Relaxed structures from a DFT study of SiHI2 adsorbed on Ni-terminated δ-Ni2Si(100) (axes b < a < c) precovered with 2.9 PF3 per nm²

They can include metastable forms and reference structures, such as a clean host or a free molecule. Learned potentials proposed many of the starting structures, and made any amorphous part.

A slab (F9HI2Ni48P3Si25), relaxed in rev-vdW-DF2 with the first 32 atoms held:
88
Lattice="10.2355 0 0 -0.551 10.2207 0 0 0 22.5" pbc="T T F"
Ni 0.311 1.679 6
Ni 7.85 4.234 6
Ni 5.154 6.789 6
Ni 2.457 9.344 6
Ni 4.737 0.949 6.646
Ni 2.041 3.504 6.646
Ni 9.58 6.059 6.646
Ni 6.883 8.614 6.646
Si 9.008 0.055 6.872
Si 6.311 2.61 6.872
Si 3.615 5.165 6.872
Si 0.918 7.72 6.872
Si 2.542 1.332 7.232
Si -0.155 3.887 7.232
Si 7.384 6.443 7.232
Si 4.687 8.998 7.232
Ni 8.507 2.226 7.459
Ni 5.81 4.782 7.459
Ni 3.114 7.337 7.459
Ni 0.417 9.892 7.459
Ni 6.777 0.401 8.104
Ni 4.081 2.956 8.104
Ni 1.384 5.511 8.104
Ni 8.923 8.067 8.104
Ni 0.762 2.154 8.508
Ni 8.3 4.709 8.508
Ni 5.604 7.264 8.508
Ni 2.907 9.819 8.508
Ni 9.268 0.329 9.154
Ni 6.571 2.884 9.154
Ni 3.874 5.439 9.154
Ni 1.178 7.994 9.154
Si 5 1.233 9.337
Si 2.302 3.773 9.307
Si 9.833 6.321 9.282
Si 7.136 8.893 9.307
Si 6.054 5.041 9.721
Si 0.669 10.165 9.748
Si 8.722 2.465 9.811
Si 3.371 7.577 9.77
Ni 2.801 1.613 9.937
Ni 0.073 4.123 9.905
Ni 7.623 6.702 9.896
Ni 4.919 9.246 9.915
Ni 1.86 5.941 10.536
Ni 7.167 0.826 10.574
Ni 9.326 8.576 10.551
Ni 4.606 3.47 10.698
Ni 2.474 9.336 11.037
Ni 0.34 1.661 11.083
Ni 7.778 4.268 11.067
Ni 5.137 6.697 11.117
Ni 1.996 3.505 11.528
Ni 9.536 6.005 11.497
Ni 6.853 8.571 11.526
Ni 4.702 0.928 11.559
Si 0.872 7.66 11.806
Si 2.494 1.282 12.231
Ni 8.46 2.207 12.237
Si -0.187 3.872 12.242
Si 3.569 5.082 12.16
Si 7.346 6.419 12.194
Si 4.665 8.957 12.214
Si 8.377 10.213 12.155
Si 6.219 2.525 12.274
Ni 3.086 7.314 12.428
Ni 0.399 9.832 12.4
Ni 5.827 4.753 12.705
Ni 1.334 5.528 12.914
Ni 8.909 7.988 12.912
Ni 6.739 0.335 12.966
Ni 3.946 2.894 13.026
Si 0.147 8.862 14.382
H 9.123 7.738 14.482
P 6.39 4.926 14.709
I 2.075 7.037 14.885
P 3.214 2.899 14.977
P 6.028 10.159 15.001
F 7.911 5.138 15.089
F 1.649 2.76 15.165
F 5.773 6.098 15.568
F 6.824 8.927 15.587
F 4.61 9.762 15.58
F 6.134 3.741 15.724
F 3.396 4.164 15.919
F 3.652 1.802 16.023
F 6.975 1 16.098
I -0.092 9.941 16.587

A slab (F9HI2Ni48P3Si25), relaxed in rev-vdW-DF2 with the first 32 atoms held:
88
Lattice="10.2355 0 0 -0.551 10.2207 0 0 0 22.5" pbc="T T F"
Ni 0.311 1.679 6
Ni 7.85 4.234 6
Ni 5.154 6.789 6
Ni 2.457 9.344 6
Ni 4.737 0.949 6.646
Ni 2.041 3.504 6.646
Ni 9.58 6.059 6.646
Ni 6.883 8.614 6.646
Si 9.008 0.055 6.872
Si 6.311 2.61 6.872
Si 3.615 5.165 6.872
Si 0.918 7.72 6.872
Si 2.542 1.332 7.232
Si -0.155 3.887 7.232
Si 7.384 6.443 7.232
Si 4.687 8.998 7.232
Ni 8.507 2.226 7.459
Ni 5.81 4.782 7.459
Ni 3.114 7.337 7.459
Ni 0.417 9.892 7.459
Ni 6.777 0.401 8.104
Ni 4.081 2.956 8.104
Ni 1.384 5.511 8.104
Ni 8.923 8.067 8.104
Ni 0.762 2.154 8.508
Ni 8.3 4.709 8.508
Ni 5.604 7.264 8.508
Ni 2.907 9.819 8.508
Ni 9.268 0.329 9.154
Ni 6.571 2.884 9.154
Ni 3.874 5.439 9.154
Ni 1.178 7.994 9.154
Si 4.996 1.236 9.323
Si 2.302 3.767 9.323
Si 9.833 6.324 9.284
Si 7.144 8.896 9.308
Si 8.751 2.48 9.732
Si 6.046 5.009 9.8
Si 3.374 7.603 9.761
Si 0.642 10.153 9.762
Ni 2.765 1.575 9.938
Ni 0.084 4.133 9.906
Ni 7.618 6.694 9.884
Ni 4.955 9.286 9.9
Ni 1.862 5.945 10.516
Ni 4.486 3.379 10.566
Ni 9.319 8.554 10.58
Ni 7.271 0.943 10.713
Ni 2.464 9.356 11.039
Ni 0.229 1.64 11.107
Ni 7.884 4.151 11.099
Ni 5.164 6.825 11.061
Ni 4.71 0.94 11.538
Ni 9.522 6.031 11.506
Ni 6.889 8.597 11.534
Ni 1.978 3.453 11.552
Si 0.879 7.654 11.821
Si 3.545 5.079 12.075
Si -0.183 3.883 12.211
Ni 5.785 4.752 12.241
Si 7.352 6.414 12.188
Si 4.652 8.963 12.156
Si 8.38 10.217 12.21
Si 2.505 1.299 12.274
Si 6.242 2.527 12.27
Ni 3.101 7.308 12.386
Ni 0.403 9.828 12.391
Ni 8.503 2.216 12.703
Ni 1.344 5.524 12.881
Ni 6.674 0.284 13.046
Ni 4.027 2.942 12.963
Ni 8.932 8.012 13.014
Si 0.318 8.904 14.417
P 8.92 2.427 14.737
I 2.18 7.064 14.845
P 5.482 9.911 14.946
P 3.98 3.112 15.027
F 0.003 3.149 15.239
F 5.453 8.358 15.267
F 3.949 10.178 15.286
I 8.601 7.337 15.448
F 9.095 1.133 15.631
F 7.903 3.215 15.649
F 3.918 4.555 15.684
H 0.47 9.702 15.674
F 2.802 2.461 15.856
F 5.181 2.579 15.907
F 6.631 0.161 16.33

A slab (F9HI2Ni48P3Si25), relaxed in rev-vdW-DF2 with the first 32 atoms held:
88
Lattice="10.2355 0 0 -0.551 10.2207 0 0 0 22.5" pbc="T T F"
Ni 0.311 1.679 6
Ni 7.85 4.234 6
Ni 5.154 6.789 6
Ni 2.457 9.344 6
Ni 4.737 0.949 6.646
Ni 2.041 3.504 6.646
Ni 9.58 6.059 6.646
Ni 6.883 8.614 6.646
Si 9.008 0.055 6.872
Si 6.311 2.61 6.872
Si 3.615 5.165 6.872
Si 0.918 7.72 6.872
Si 2.542 1.332 7.232
Si -0.155 3.887 7.232
Si 7.384 6.443 7.232
Si 4.687 8.998 7.232
Ni 8.507 2.226 7.459
Ni 5.81 4.782 7.459
Ni 3.114 7.337 7.459
Ni 0.417 9.892 7.459
Ni 6.777 0.401 8.104
Ni 4.081 2.956 8.104
Ni 1.384 5.511 8.104
Ni 8.923 8.067 8.104
Ni 0.762 2.154 8.508
Ni 8.3 4.709 8.508
Ni 5.604 7.264 8.508
Ni 2.907 9.819 8.508
Ni 9.268 0.329 9.154
Ni 6.571 2.884 9.154
Ni 3.874 5.439 9.154
Ni 1.178 7.994 9.154
Si 9.83 6.323 9.229
Si 5.005 1.232 9.347
Si 2.313 3.777 9.328
Si 7.139 8.896 9.341
Si 6.043 5.044 9.724
Si 0.671 10.162 9.747
Si 8.714 2.474 9.808
Si 3.368 7.579 9.751
Ni 2.809 1.614 9.931
Ni 0.091 4.134 9.883
Ni 7.618 6.702 9.878
Ni 4.925 9.24 9.919
Ni 7.174 0.804 10.574
Ni 1.902 5.932 10.6
Ni 9.331 8.568 10.56
Ni 4.584 3.499 10.73
Ni 0.328 1.67 11.048
Ni 2.496 9.346 11.011
Ni 7.723 4.252 11.13
Ni 5.117 6.738 11.088
Ni 9.53 6.012 11.409
Ni 4.718 0.924 11.569
Ni 1.993 3.489 11.56
Ni 6.896 8.538 11.591
Si 0.927 7.677 11.78
Si 2.499 1.28 12.216
Ni 8.45 2.177 12.235
Si 10.01 3.816 12.165
Si 3.503 5.085 12.233
Si 7.344 6.388 12.154
Si 4.704 8.969 12.228
Si 8.377 10.182 12.156
Si 6.21 2.56 12.298
Ni 0.383 9.859 12.346
Ni 3.092 7.318 12.483
Ni 5.753 4.816 12.734
Ni 1.165 5.506 12.928
Ni 6.757 0.364 12.984
Ni 9.107 7.901 13.008
Ni 3.958 2.864 13.061
Si 0.394 9.067 14.374
P 5.846 5.374 14.742
I 9.744 6.174 14.805
I 2.731 8.114 14.933
P 6.999 0.338 15.041
P 3.411 2.617 15.056
F 6.27 6.85 15.152
F 2.722 1.261 15.517
F 4.529 5.362 15.627
F 2.318 3.585 15.666
F 6.778 4.587 15.743
H 0.001 9.546 15.739
F 7.437 9.497 15.68
F 7.59 1.618 15.757
F 5.783 0.093 16.024
F 4.464 2.686 16.234

A slab (F9HI2Ni48P3Si25), relaxed in rev-vdW-DF2 with the first 32 atoms held:
88
Lattice="10.2355 0 0 -0.551 10.2207 0 0 0 22.5" pbc="T T F"
Ni 0.311 1.679 6
Ni 7.85 4.234 6
Ni 5.154 6.789 6
Ni 2.457 9.344 6
Ni 4.737 0.949 6.646
Ni 2.041 3.504 6.646
Ni 9.58 6.059 6.646
Ni 6.883 8.614 6.646
Si 9.008 0.055 6.872
Si 6.311 2.61 6.872
Si 3.615 5.165 6.872
Si 0.918 7.72 6.872
Si 2.542 1.332 7.232
Si -0.155 3.887 7.232
Si 7.384 6.443 7.232
Si 4.687 8.998 7.232
Ni 8.507 2.226 7.459
Ni 5.81 4.782 7.459
Ni 3.114 7.337 7.459
Ni 0.417 9.892 7.459
Ni 6.777 0.401 8.104
Ni 4.081 2.956 8.104
Ni 1.384 5.511 8.104
Ni 8.923 8.067 8.104
Ni 0.762 2.154 8.508
Ni 8.3 4.709 8.508
Ni 5.604 7.264 8.508
Ni 2.907 9.819 8.508
Ni 9.268 0.329 9.154
Ni 6.571 2.884 9.154
Ni 3.874 5.439 9.154
Ni 1.178 7.994 9.154
Si 4.997 1.232 9.337
Si 2.302 3.763 9.314
Si 9.832 6.322 9.285
Si 7.145 8.894 9.306
Si 8.751 2.479 9.731
Si 6.042 5.015 9.796
Si 3.375 7.603 9.758
Si 0.642 10.16 9.765
Ni 2.766 1.571 9.947
Ni 0.087 4.129 9.907
Ni 7.619 6.693 9.897
Ni 4.957 9.281 9.915
Ni 1.866 5.944 10.515
Ni 4.484 3.371 10.56
Ni 9.329 8.566 10.569
Ni 7.269 0.946 10.712
Ni 2.465 9.346 11.038
Ni 0.202 1.638 11.142
Ni 7.885 4.176 11.056
Ni 5.156 6.83 11.07
Ni 1.99 3.451 11.54
Ni 9.531 6.011 11.501
Ni 6.9 8.594 11.523
Ni 4.71 0.92 11.559
Si 0.879 7.65 11.817
Si 3.547 5.08 12.075
Si 8.929 0.018 12.243
Si 6.224 2.521 12.248
Si -0.164 3.859 12.215
Ni 5.787 4.748 12.216
Si 7.361 6.41 12.221
Si 4.651 8.953 12.184
Si 2.505 1.3 12.285
Ni 3.09 7.305 12.415
Ni 0.41 9.828 12.412
Ni 8.454 2.262 12.713
Ni 1.343 5.508 12.882
Ni 8.915 7.989 12.943
Ni 6.702 0.262 13.043
Ni 4.029 2.939 12.961
Si 0.197 8.828 14.388
H 9.134 7.755 14.523
P 8.485 3.018 14.664
F 8.334 4.58 14.875
I 2.106 6.965 14.874
P 3.89 3.188 15.015
P 5.884 9.689 14.963
F 6.154 8.137 15.126
F 9.748 2.8 15.581
F 4.432 9.696 15.593
F 7.375 2.604 15.709
F 2.457 3.314 15.672
F 4.531 4.485 15.664
F 4.489 2.136 16.025
F 6.683 10.155 16.242
I 0.106 9.927 16.593

A slab (F9Ni48P3Si24), relaxed in rev-vdW-DF2 with the first 32 atoms held:
84
Lattice="10.2355 0 0 -0.551 10.2207 0 0 0 22.5" pbc="T T F"
Ni 0.311 1.679 6
Ni 7.85 4.234 6
Ni 5.154 6.789 6
Ni 2.457 9.344 6
Ni 4.737 0.949 6.646
Ni 2.041 3.504 6.646
Ni 9.58 6.059 6.646
Ni 6.883 8.614 6.646
Si 9.008 0.055 6.872
Si 6.311 2.61 6.872
Si 3.615 5.165 6.872
Si 0.918 7.72 6.872
Si 2.542 1.332 7.232
Si -0.155 3.887 7.232
Si 7.384 6.443 7.232
Si 4.687 8.998 7.232
Ni 8.507 2.226 7.459
Ni 5.81 4.782 7.459
Ni 3.114 7.337 7.459
Ni 0.417 9.892 7.459
Ni 6.777 0.401 8.104
Ni 4.081 2.956 8.104
Ni 1.384 5.511 8.104
Ni 8.923 8.067 8.104
Ni 0.762 2.154 8.508
Ni 8.3 4.709 8.508
Ni 5.604 7.264 8.508
Ni 2.907 9.819 8.508
Ni 9.268 0.329 9.154
Ni 6.571 2.884 9.154
Ni 3.874 5.439 9.154
Ni 1.178 7.994 9.154
Si 5.002 1.234 9.315
Si 2.298 3.783 9.32
Si 9.837 6.336 9.34
Si 7.156 8.886 9.313
Si 8.744 2.477 9.72
Si 6.034 5.001 9.809
Si 3.349 7.588 9.785
Si 0.634 10.131 9.798
Ni 2.767 1.574 9.9
Ni 0.075 4.137 9.905
Ni 7.609 6.675 9.917
Ni 4.953 9.277 9.891
Ni 1.79 5.965 10.527
Ni 9.354 8.482 10.535
Ni 4.46 3.387 10.575
Ni 7.293 0.938 10.723
Ni 0.223 1.697 11.079
Ni 7.871 4.136 11.083
Ni 5.188 6.821 11.055
Ni 2.497 9.389 11.05
Ni 4.733 0.945 11.528
Ni 1.988 3.442 11.529
Ni 6.867 8.599 11.522
Ni 9.513 6.015 11.564
Si 2.521 1.298 12.211
Si -0.198 3.854 12.195
Ni 5.772 4.742 12.235
Si 3.529 5.082 12.181
Si 7.342 6.414 12.246
Ni 3.067 7.3 12.226
Si 4.652 8.965 12.159
Ni 0.387 9.849 12.224
Si 8.382 10.209 12.24
Si 6.248 2.521 12.285
Si 0.823 7.626 12.276
Ni 8.503 2.217 12.717
Ni 1.331 5.448 12.854
Ni 8.859 8.025 12.886
Ni 6.684 0.279 13.05
Ni 4.019 2.917 12.965
P 8.93 2.434 14.753
P 3.708 2.997 15.019
P 5.671 9.888 14.992
F -0.149 3.392 15.265
F 5.997 8.386 15.363
F 4.143 9.887 15.408
F 9.376 1.163 15.572
F 3.197 4.354 15.65
F 2.634 2.043 15.677
F 7.799 2.975 15.705
F 4.891 2.721 16.026
F 6.788 0.329 16.308
